Q: What does DFT (r2SCAN) give for iridium interstitial in amorphous Ta2O5 (charge 0, mean over cells) (remark: not checked against measurements; a learned potential made the glass)?
A: The ΔE‡ for 10 Å migration from the lowest-energy site is 1.50 eV.

Task: estimate the r2SCAN on r2SCAN+rVV10 geometries result for a polar o-phase (Pca21) ZrO2 (011) film with 6 layers of metal ions and vacuum on both sides (polar axis c, with 1 × (OH⁻ added on the positive face and H⁺ added on the negative face) per 38 Å² cell) (remark: not checked against measurements; the bare film is only metastable).
Answer: reaction energy relative to the bare film per pair of charges added to the surfaces, with uptake of H2O (negative if favorable) -2.992 eV

Q: What does PBEsol ΔSCF on HSE06 geometries give for a Hf atom (bonded to 5 O at 2.00 to 2.18 Å and 1 H at 2.04 Å; bonded to the added H; 4.0 Å into the amorphous HfO2 from the SiO2/HfO2 interface nearest the channel's lower face) at interstitial H (charge -1; 3.7 Å into the amorphous HfO2 from the SiO2/HfO2 interface nearest the channel's lower face) in a stack of HfO2/SiO2 on Si(110) (remark: atoms' shifts narrowly missed their lab check; one small model of the interface; includes a wider rearrangement of the stack; without the defect, a final state kept from drawing electrons into an empty level; a final state kept from drawing electrons into an empty level; the frozen core made Hf's shifts 21% too large in test molecules)?
A: The XPS binding-energy shift of Hf 4f from the same atom's defect-free value is 0.12 eV, the Hf 4f initial-state shift referenced to the same atom without the defect is 0.28 eV and the final-state (screening) contribution to the Hf 4f binding energy shift relative to the same atom in the defect-free structure is -0.16 eV.

Q: What does r2SCAN on r2SCAN+rVV10 geometries give for one triplet O2 molecule in Nb2O5 in non-crystalline form (at one cell's lowest site, centred 2.36 Å from the nearest atom of the undisturbed glass, closest contact O to O 2.69 Å) (remark: not checked against measurements; a learned potential made the glass; the search can miss sites where the gas takes an electron or reacts)?
A: The insertion energy (from the gas phase, negative when bound) is 0.13 eV.

Q: What does r2SCAN+rVV10 give for a C atom (in C9H21O3Ti; bonded to H, O and 2 C; C-O 1.45 Å, C-C 1.51 to 1.52 Å; one of 2 alike) of the adsorbed product of the step Ti(OiPr)4 → Ti(OiPr)3* + OiPr* on bare anatase TiO2(101) (coverage 0.86 per nm²) (remark: the product may have lower forms)?
A: The r(C-H) is 1.09 Å and the height h above the top non-H atom of the adsorbate-free slab is 2.5 Å.

Task: estimate the transition-state theory with Eckart tunneling on ωB97M-V//ωB97X-D3(BJ) result for the ligand redistribution ReF6(g) + BCl3(g) → ReClF5(g) + BCl2F(g) (remark: not checked against measurements; strong spin-orbit coupling is left out).
Answer: base-10 logarithm of the high-pressure-limit probability of reaction per collision at 100 °C -16.6, base-10 logarithm of the high-pressure-limit probability of reaction per collision at 200 °C -14.2, base-10 logarithm of the high-pressure-limit probability of reaction per collision at 300 °C -12.6 and base-10 logarithm of the high-pressure-limit probability of reaction per collision at 400 °C -11.5

Q: What does RPBE//rev-vdW-DF2 give for the reaction Zr(CH3)Cp2* → Zr(CH3)(Cp)* + (Cp)* on Al-terminated D023-ZrAl3(110) (remark: this method puts whole depositions too far uphill)?
A: The reaction energy for separately adsorbed reactants and products is -0.39 eV.

Q: What does RPBE on r2SCAN geometries give for the recoil ejection of OH from the surface of rearranged form of amorphous InGaZnO4 with OH (kick along the outward normal to the group OH as a whole, which has 2 O-Zn bonds to the surface and whose O lies 0.61 Å below the highest atom, 1.16 nm² cell at 0 K) (remark: not checked against measurements; a learned potential made the glass)?
A: The energy cost of removing a neutral OH group with both fragment and surface held rigid is 4.27 eV.

Q: What does DFT (PBEsol) give for substitutional Mg on the Ta site at the 1/2⟨111⟩ 71° mixed dislocation in cubic Ta in Im-3m (Burgers vector 1/2⟨111⟩, line along ⟨111⟩, glide plane (110), one defect per 8.5 Å of line) (remark: the same calculation in r2SCAN missed its lab check)?
A: The defect–dislocation interaction energy, with attraction counted as positive is 0.26 eV.

Task: estimate the r2SCAN on r2SCAN+rVV10 geometries result for the reaction W-O + H2O → W-OH + H-O of one molecule with one W-O bond in WO3 in non-crystalline form (mean over 3 typical bonds) (remark: barely checked against measurements; a learned potential made the glass; its cells are open ones, with large voids; probably about 0.2 eV too low, to judge by coupled cluster on molecules; the search is unsure in glasses with a metal; at some sites the attacked bond doesn't fully break; at some sites a higher saddle may lie on the way).
Answer: reaction barrier measured from the free molecule and the empty glass 0.57 eV

Task: estimate the r2SCAN+rVV10//rev-vdW-DF2 result for the reaction Al(iPr-amd)(CH3)2* → Al(iPr-amd)(CH3)* + CH3* on Al-terminated NiAl(100) (iPr-amd: N,N'-diisopropylacetamidinate) (remark: the same calculation in rev-vdW-DF2 missed its lab check).
Answer: E_TS − E_IS, with the adsorbed reactant as initial state 0.51 eV and transition-state energy relative to the gas-phase reactant -2.02 eV

Q: What does DD-RSH-CAM give for Ba_Al in monoclinic ordered In0.125Al0.875N in Cm (an ordered alloy, on the 2a site with 4 N neighbours at a mean 1.91 Å) (remark: this method missed its lab check)?
A: The acceptor ionization energy (0/-) is 1.97 eV and the acceptor level (0/-) below E_c is 3.25 eV.

Task: estimate the r2SCAN+rVV10 result for the etch step *Ga + *OH + HBr(g) → *Ga-Br + H2O(g) (HBr turning OH into H2O; once the site has reacted with 1 HBr) on uncovered (010) surface of beta-phase Ga2O3 (1.37 nm² cell) (remark: the surface is metastable, as it has a lower form).
Answer: Ga-Br distance at the transition state (a bond that the reaction forms) 2.74 Å, O-H distance at the transition state (a bond that the reaction forms) 1.48 Å, scissile Br–H bond length in the transition structure 1.54 Å, O···Ga distance in the TS, shorter of the two bonds that break 1.96 Å, transition-state O-Ga bond length, longer of the two bonds broken 2.14 Å and lower bound on the wavenumber of the unstable (imaginary) mode at the TS 207 1/cm

Task: estimate the r2SCAN+rVV10 result for a rock-salt MgO supercell with 4 of its 16 Mg atoms replaced by Be (one quasi-random cell, (001) film clamped to the lattice of NbN, space group P1, pseudocubic axes a ≤ b) (remark: not checked against measurements; the rock-salt cell is far from its ideal form; the film keeps a shear from its dopants' order; includes local shifts around the defects).
Answer: ionic polarisation using formal charges 5.9 μC/cm2

Q: What does HSE06 on r2SCAN geometries give for an In atom (neighbours O at 2.16, 2.21, 2.23, 2.25 and 2.32 Å; H at 1.80 Å; nearest metal Zn at 2.98 Å; 1.8 Å from the defect) at interstitial H (charge -1; as H on metal; nearest metals In at 1.8 Å, In at 2.7 Å, Zn at 2.9 Å, In at 2.9 Å and Zn at 3.5 Å) in amorphous InZnO_x (In/Zn = 1/1) (remark: such values missed their lab check, which had only other elements; a learned potential made the glass; the structure isn't a minimum in HSE06; usually not the lowest form at this charge; the sign means little, as η is near 1)?
A: The C_Q(¹¹⁵In) is 221 MHz and the quadrupolar asymmetry is 0.94.

Q: What does r2SCAN on r2SCAN+rVV10 geometries give for a surface Mo atom (bonded to 10 Mo, and to O of the adsorbate; 0.1 Å above the adsorbate-free surface's top heavy atom; one of 3 alike) beside intact adsorbed Si(nPr)(OMe)3 on bare (110)-oriented molybdenum surface (coverage 0.65 per nm²) (remark: at best metastable, as a reacted form is lower)?
A: The Bader charge on Mo in the ground state is 0.14 e and the net Bader charge of the core-ionized molybdenum atom, core-hole charge included is -0.30 e.

Task: estimate the G0W0@ωB97X-D3(BJ)//ωB97X-D3(BJ) result for gaseous PH(iPr) (name: hydrido(isopropyl)phosphorus) (remark: not checked against measurements).
Answer: binding energy of occupied level 13, counted from the highest, with levels of like energy grouped 20.3 eV, binding energy of occupied level 14, counted from the highest, with levels of like energy grouped 20.7 eV, binding energy of occupied level 15, counted from the highest, with levels of like energy grouped 22.6 eV and binding energy of occupied level 16, counted from the highest, with levels of like energy grouped 25.3 eV

Task: estimate the DFT (r2SCAN) result for the V_N-Ti_Si complex in β-Si3N4 in P63/m (on the N site with 3 Si neighbours at a mean 1.73 Å, net spin 0 μB at charge +3 and 1 μB at charge +2, in a metastable form at charge +2) (remark: it has rearranged away from the named sites; one charge is never the lowest (negative U); such energies were too low in their lab check).
Answer: vertical emission energy for recombination of a conduction band electron with the defect in charge state +3 3.45 eV, vertical electron photoionization energy of the defect in charge state +2 4.75 eV, vertical emission energy for recombination of a valence band hole with the defect in charge state +2 0.24 eV and vertical valence-band-to-defect transition energy, initial charge +3 1.54 eV

Q: What does DFT (r2SCAN) give for W on Zn's site with added H near the interface of amorphous HfO2 on amorphous InGaZn4O7 (2.7 Å into the amorphous InGaZn4O7 from interface 1) (remark: one site in one model; shallow levels aren't counted; includes a wider rearrangement of the stack; its depth differs with its charge)?
A: The charge state stable throughout the band gap of amorphous InGaZn4O7 is 5 e.

Task: estimate the DFT (PBEsol) result for Ba-doped SrTiO3 perovskite (4 Ba replacing Sr per 8 f.u.) (one quasi-random cell, (111) film at 0% biaxial strain, space group Cc, pseudocubic axes a ≤ b ≤ c, single domain at 0 K and fixed strain) (remark: the same calculation in r2SCAN+rVV10 missed its lab check; for one orientation of the dopants; the cell is polar, so this may be a frozen ferroelectric's response; omits the quantum motion that keeps real SrTiO3 non-polar).
Answer: smallest principal component of the static permittivity tensor 63.3, principal static dielectric constant ε_2 (ε_1 ≤ ε_2 ≤ ε_3) 129 and static relative permittivity ε_r (maximum principal value) 149

Q: What does DFT (r2SCAN) give for an O atom (bonded to 1 In and 2 Ga; to 1 In and 3 Ga without the defect; 2.82 Å from the defect) at interstitial H (charge -1; as a hydroxyl; nearest metals Ga at 2.4 Å, Ga at 2.5 Å, Ga at 2.8 Å, In at 2.9 Å and In at 3.2 Å) in amorphous InGaO_x (In/Ga = 1/2) (remark: such values missed their lab check; a learned potential made the glass; metals trap two of the electrons, and in HSE06 such forms are almost never as stable as charge +1; includes a lasting rearrangement of the glass)?
A: The C_Q (e²qQ/h) of ¹⁷O is 4.09 MHz and the quadrupolar asymmetry is 0.79.

Task: estimate the rev-vdW-DF2 result for the band of the antisymmetric Hf-O stretch of O bonded to four Hf (mixed with the symmetric Hf-O stretch of OH bonded to two Hf; Hf-O stretch of O bonded to C and Hf; one mode per cell) at the reacting site after the step O-H* + Hf(OMe)4 → O-Hf(OMe)3* + MeOH on OH-covered monoclinic HfO2(-111) (2.3 terminal OH nm⁻², 2.3 bridging OH nm⁻²) (1.3 nm² cell) (remark: the product may have lower forms).
Answer: average bond length for the stretching mode 2.156 Å

Task: estimate the G0W0@ωB97X-D3(BJ)//ωB97X-D3(BJ) result for gaseous InH3(C2H4) (name: (ethylene)trihydridoindium) (remark: not checked against measurements).
Answer: binding energy of occupied level 8, counted from the highest, with levels of like energy grouped 23.9 eV and binding energy of occupied level 9, counted from the highest, with levels of like energy grouped 25.6 eV

Task: estimate the r2SCAN + harmonic transition-state theory result for Ar diffusing interstitially in cubic IrAl in Pm-3m (remark: not checked against measurements; the real crystal is probably full of vacancies, unlike this ideal one; the small cell strains the interstitial, raising its energy; the small cell strains the saddle, raising its energy; most of the impurity would be trapped at vacancies, so a measured diffusivity would be lower).
Answer: log10 diffusivity (m²/s, T = 100 °C) -13.0, log10 diffusivity (m²/s, T = 400 °C) -10.3, log10 diffusivity (m²/s, T = 800 °C) -9.1, diffusion activation energy Q (from the slope of the Arrhenius plot at 400 °C) 0.44 eV and log₁₀ of the diffusivity prefactor in m²/s at 400 °C -7.0